GaIn3BAs5 [Cm] | r²SCAN | mean B–neighbor distance (4 nearest neighbors) 2.205 Å | mean In–neighbor distance (4 nearest neighbors) 2.623 Å
monoclinic GaBP2 [Cm, monoclinic] | r²SCAN | mean B–neighbor distance (4 nearest neighbors) 2.058 Å | mean Ga–neighbor distance (4 nearest neighbors) 2.289 Å